We ran HSE06@PBE on ordered Si$_{2.5}$Ge$_{0.5}$N$_4$ in Pm (+3% [100] uniaxial strain, lateral dimensions fixed) and found that its calculated band gap is 5.25 eV.